Ru2B3 (P63/mmc, hexagonal)
functional: r²SCAN
mean linear thermal expansion (100 K): 1.3 ppm/K
mean linear thermal expansion (200 K): 3.4 ppm/K
mean linear thermal expansion (300 K): 4.9 ppm/K
mean linear thermal expansion (400 K): 5.7 ppm/K
mean linear thermal expansion (500 K): 6.2 ppm/K
mean linear thermal expansion (700 K): 6.8 ppm/K

orthorhombic YAlO3
functional: r²SCAN
mean linear thermal expansion (1000 K): 9.2 ppm/K
mean linear thermal expansion (1300 K): 9.3 ppm/K